With transition-state theory on optB88-vdW//r²SCAN+rVV10, we obtain for the reaction OH* + tBuCOOH → O2CtBu* + H2O (tBuCOOH = pivalic acid) on amorphous SiO2 surface bearing 4.1 OH groups per nm² (in-plane cell area 1.45 nm², pressure of the gas 10 Pa) (remark: r2SCAN+rVV10 missed its lab check on sticking probabilities; one patch of a glass that a learned potential made; the saddle covers only part of the step; the slab has a lower form) a Arrhenius activation energy of the reaction from the adsorbed state (250 °C) of 1.23 eV, a log10 of the rate constant of the reaction from the adsorbed state in s⁻¹ (250 °C) of 0.6, a log10 of the reverse rate constant in s⁻¹ (250 °C) of 7.6 and a log10 of the reaction probability per collision (250 °C) of -4.8.